DFT results

Compound, System, Method, Remark, Result
adatom-reconstructed clean Ge(111)-2×2, "reaction B(CH3)3(g) → B(CH3)2* + CH3* (dissociative adsorption; B(CH3)2 goes to the Ge rest atom and CH3 to the Ge adatom) at an adatom and the nearest rest atom (bare Ge and bare Ge), A = 1.66 nm² per surface cell", r2SCAN+rVV10, -, zero-point correction to the activation barrier (from the adsorbed state) -0.04 eV; zero-point correction to the transition-state energy (relative to the separated reactants) -0.04 eV; zero-point correction to the adsorption energy before reaction 0.00 eV; zero-point correction to the reaction energy (from the separated reactants to the product) 0.00 eV
4H-silicon carbide, "Mg–C defect pair (Mg_{Si}–C_{Si}), h and k Si sites, moment 2 μB for q = 0 and 1 μB for q = -1, metastable structure for q = -1", HSE06, the spin is unsure; such values missed their lab check, "relaxation energy (charge 0, from the geometry of charge -1) 0.31 eV; Huang Rhys factor (charge 0, from the geometry of charge -1) 4.5; effective phonon energy (charge 0, along the 0/-1 configuration coordinate) 59 meV; relaxation energy (charge -1, from the geometry of charge 0) 0.39 eV; Huang Rhys factor (charge -1, from the geometry of charge 0) 5.3; effective phonon energy (charge -1, along the 0/-1 configuration coordinate) 67 meV"
Pbca-ZrO2 (antipolar orthorhombic polymorph), "film constrained in plane to the (011) net of the polar phase, biaxially strained by -2%, in its own energetically favored orientation", HSE06 on r2SCAN+rVV10 geometries, not checked against measurements, calculated band gap 5.51 eV
amorphous Ga-Zn oxide (Ga:Zn = 1:1), "O atom (bonded to 1 Ga and 2 Zn; 2.99 Å from the defect) at interstitial H (charge -1; as a hydroxyl; nearest metals Ga at 2.3 Å, Zn at 2.4 Å, Zn at 2.6 Å, Zn at 2.7 Å and Zn at 2.9 Å)", r²SCAN, "such values missed their lab check; a learned potential made the glass; metals trap two of the electrons; the sign means little, as η is near 1", quadrupole coupling C_Q of ¹⁷O -4.18 MHz; field-gradient asymmetry η 0.96
(0001) surface of β-Si3N4 covered with NH2 (6.0 nm⁻²) and NH (6.0 nm⁻²), "reaction N-SiH(NMe2)2* + N → N-SiH(NMe2)(NMeCH2)* + NH (hydrogen abstraction by a radical; following N-H* + SiH(NMe2)3 → N-SiH(NMe2)2* + HNMe2; the grafted Si is bonded to one NH of the surface), in-plane supercell area of 1.50 nm²", RPBE//r2SCAN+rVV10, not checked against measurements, "reaction energy (from the separated reactants to the separated products) 0.22 eV; reaction energy (from the separated reactants to the adsorbed products, before desorption) 0.15 eV; desorption energy of the gaseous product 0.07 eV"
(111) face of TiN with NH filling all positions of the missing next nitrogen layer, "Al atom (in AlCl2; bonded to 2 Cl, and to 2 N of the surface) of the adsorbed product of the step N-H* + AlCl3 → N-AlCl2* + HCl, coverage 1.08 × 10¹⁴ cm⁻²", r2SCAN+rVV10, an idealized termination; the product may have lower forms, shortest bond length Al-Cl 2.17 Å; longest bond length Al-Cl 2.18 Å; shortest bond length Al-N (to the surface) 1.86 Å; longest bond length Al-N (to the surface) 1.94 Å; height above the adsorbate-free surface's top heavy atom 1.4 Å
clean (111) surface of copper, "surface Cu atom (bonded to 9 Cu, and to O of the adsorbate; 0.1 Å above the adsorbate-free surface's top heavy atom; one of 3 alike) beside intact adsorbed Ge(OMe)4, coverage 1.14 × 10¹⁴ cm⁻²", r2SCAN on r2SCAN+rVV10 geometries, "at best metastable, as a reacted form is lower", "Bader charge of Cu (ground state) 0.22 e; Bader charge of Cu (with the core hole, counting its charge) 0.71 e; range of the initial-state Cu 2p3/2 shifts over the like atoms (highest less lowest) 0.07 eV"
one sulfur atom introduced into the amorphous Ta4N5 structure, "one supercell, at the highest saddle point of the lowest-barrier percolating path, neighbors N 1.60, Ta 2.45, Ta 2.47, Ta 2.66, Ta 2.92, Ta 3.12 Å, no zero-point energy", RPBE on rescaled r2SCAN geometries, "not checked against measurements; a site's energy may be too low, if the glass itself settled; a most stable site has a host atom moved to another place, and a lower one may have been missed; for H in metallic glasses such barriers are mostly above the measured ones; a learned potential made the glass", activation energy of diffusion 4.36 eV
hexagonal boron nitride, "Be–Be defect pair (Be_{B}–Be_{B}), q = -1, S = 1/2, approximately C2 symmetry, experimental lattice", DD-PBE0 on HSE06 geometries, -, net spin on all the B atoms 0.02 electrons; net spin on all the Be atoms 0.04 electrons; net spin on all the N atoms 0.94 electrons
aluminum nitride, "Li–Be defect pair (Li_{Al}–Be_{Al}), charge -1, spin 1, about C1 symmetry, nucleus: Al with 4 N at 1.87 to 1.91 Å, 4.64 Å from the atom with the most spin", HSE06, the isotropic part lacks core polarization, isotropic ²⁷Al hyperfine coupling a -13.3 MHz; axial ²⁷Al hyperfine coupling b (A∥ = a + 2b) 0.51 MHz
a-InGaZnO (In:Ga:Zn = 2:1:2), "Ga atom (with a share of the trapped electrons; neighbours O at 1.86, 1.86 and 1.88 Å; nearest metal Ga at 2.39 Å; 2.31 Å from the defect) at interstitial H (charge -1; as a hydroxyl; nearest metals Ga at 2.3 Å, Ga at 2.5 Å, Ga at 2.6 Å, Zn at 2.6 Å and In at 2.6 Å)", LAK ΔSCF on r2SCAN geometries, "not checked against measurements; a learned potential made the glass; metals trap two of the electrons, and in HSE06 such forms are almost never as stable as charge +1; includes a lasting rearrangement of the glass; without the cell's charged background, about 0.2 eV higher per unit of positive charge", core-level Ga 2p binding-energy shift (relative to its element's mean in the defect-free film) -0.38 eV
interstitial C near the SiO2/4H-SiC interfaces on both polar faces (model 3), "4.8 Å from interface 1 on the amorphous SiO2 side, Si face (0001) of 4H-SiC, q = +2: 1 O + 1 Si bonds, q = -2: 1 O + 2 Si bonds", HSE06, one site in one model; its depth differs with its charge, "net spin moment (charge state -2) 0.00 μB; length of the C atom's shortest bond, to O (charge state -2) 1.378 Å; intrinsic atomic orbital (IAO) charge of the C atom (charge state -2) -0.66 e; largest Hirshfeld spin of one atom, on C (charge state -2) 0.26 μB"